interstitial H in amorphous In-Sb oxide (In:Sb = 5:1), charge -1, as a hydroxyl whose O is bonded to In at 2.19 Å, In at 2.23 Å, In at 2.34 Å, with the next O 1.35 Å from H by DFT-r2SCAN (remark: a learned potential made the glass; this method's wavenumbers just missed their lab check) → harmonic O–H stretch wavenumber 2349 cm⁻¹, oxygen–hydrogen bond length 1.035 Å, net Bader charge of H 0.63 e
H_i defect in amorphous In-Ga-Mg oxide, cation ratio In:Ga:Mg = 1:1:1, charge +1, as a hydroxyl whose O is bonded to Mg at 2.15 Å, In at 2.18 Å, In at 2.20 Å, with the next O 1.57 Å from H by DFT-r2SCAN (remark: a learned potential made the glass; this method's wavenumbers just missed their lab check) → harmonic O–H stretch wavenumber 2581 cm⁻¹, oxygen–hydrogen bond length 1.026 Å, net Bader charge of H 0.62 e
interstitial H in amorphous In-La oxide (In:La = 5:1), charge -1, as a hydroxyl whose O is bonded to In at 2.15 Å, La at 2.59 Å, La at 2.66 Å, with the next O 2.94 Å from H by DFT-r2SCAN (remark: a learned potential made the glass; this method's wavenumbers just missed their lab check) → harmonic O–H stretch wavenumber 3746 cm⁻¹, oxygen–hydrogen bond length 0.963 Å, net Bader charge of H 0.54 e
H_i defect in amorphous In-Si-Zn oxide, cation ratio In:Si:Zn = 3:1:2, charge -1, as a hydroxyl whose O is bonded to Zn at 2.01 Å, Zn at 2.03 Å, In at 2.28 Å, with the next O 1.79 Å from H by DFT-r2SCAN (remark: a learned potential made the glass; this method's wavenumbers just missed their lab check) → harmonic O–H stretch wavenumber 3474 cm⁻¹, oxygen–hydrogen bond length 0.977 Å, net Bader charge of H 0.59 e
interstitial hydrogen in low-density amorphous InGaZnO4 (5.24 g/cm³), charge +1, as a hydroxyl whose O is bonded to Ga at 1.94 Å, In at 2.31 Å, with the next O 2.22 Å from H by DFT-r2SCAN (remark: a learned potential made the glass; this method's wavenumbers just missed their lab check) → harmonic O–H stretch wavenumber 3714 cm⁻¹, oxygen–hydrogen bond length 0.968 Å, net Bader charge of H 0.59 e
O vacancy with added 2 H near the interface of amorphous SiO2 on amorphous InGaZnO4 (model 2), 1.2 Å into the amorphous InGaZnO4 from interface 1 by DFT-r2SCAN (remark: one site in one model; the passivant doesn't stay bonded at the defect; the defect moves or rebonds away from this site; this method missed its lab check) → ν̃_harm(O-H), charge state +4 2839 cm⁻¹, harmonic O–deuterium stretch wavenumber, q = +4 2067 cm⁻¹
interstitial H in amorphous In-Al-Zn oxide (In:Al:Zn = 3:1:2), charge +1, as a hydroxyl whose O is bonded to In at 2.19 Å, In at 2.20 Å, with the next O 1.73 Å from H by DFT-r2SCAN (remark: a learned potential made the glass; this method's wavenumbers just missed their lab check) → harmonic O–H stretch wavenumber 3206 cm⁻¹, oxygen–hydrogen bond length 0.990 Å, net Bader charge of H 0.59 e
interstitial H in amorphous In2O3 (in cells of 150 atoms), charge +1, as a hydroxyl whose O is bonded to In at 2.11 Å, In at 2.26 Å, In at 2.36 Å, with the next O 1.73 Å from H by DFT-r2SCAN (remark: a learned potential made the glass; this method's wavenumbers just missed their lab check) → harmonic O–H stretch wavenumber 3082 cm⁻¹, oxygen–hydrogen bond length 0.998 Å, net Bader charge of H 0.62 e
interstitial H in amorphous In-Sc oxide (In:Sc = 5:1), charge +1, as a hydroxyl whose O is bonded to Sc at 2.11 Å, In at 2.16 Å, with the next O 1.66 Å from H by DFT-r2SCAN (remark: a learned potential made the glass; this method's wavenumbers just missed their lab check) → harmonic O–H stretch wavenumber 2987 cm⁻¹, oxygen–hydrogen bond length 1.001 Å, net Bader charge of H 0.62 e
amorphous indium tungsten oxide (In:W = 5:1 in atomic ratio) with interstitial hydrogen, charge +1, as a hydroxyl whose O is bonded to In at 2.18 Å, In at 2.25 Å, In at 2.31 Å, with the next O 1.59 Å from H by DFT-r2SCAN (remark: a learned potential made the glass; this method's wavenumbers just missed their lab check) → harmonic O–H stretch wavenumber 2860 cm⁻¹, oxygen–hydrogen bond length 1.008 Å, net Bader charge of H 0.63 e